Formula & Symmetry & Case & Functional & Result \\
\hline
Co$_{2}$Ni$_{2}$Cu & - & (10-10) surface slab, ca. 8 Å thick, in the ordered crystal's own setting, outermost Ni sites occupied by Ir & DFT-PBEsol & average nearest-neighbor distance ⟨d$_{NN}$⟩ 2.388 Å; z$_{max}$ − z$_{min}$ of the atomic positions 7.913 Å; nearest-neighbour distance from a substitution site to the rest of the slab 2.448 Å \\
γ-CuMoO4 & P-1 & In substituting for Cu (site 2 of 3), 1 in 6 & DFT-r2SCAN & computed E$_{LUMO}$ − E$_{HOMO}$ 0.000 eV \\
monoclinic Ag$_{4}$TeSe$_{2}$S$_{3}$ & C2/m, #12 & - & WC & formation enthalpy -0.04 eV/atom \\
MgRh2Al & Fm-3m & neutral Mg vacancy, 32-atom cell & MS-PBEl & average DOS within approximately ±0.4 eV of the Fermi level 0.383 states/eV per atom \\